Computed values

[r2SCAN-D4//ωB97X-D3(BJ)] gas-phase ion-pair formation e⁻ + ZnH(OSiMe3) → ZnH⁺ + OSiMe3⁻ + e⁻ (remark: not checked against measurements): Eth (thermochemical, 0 K) = 9.74 eV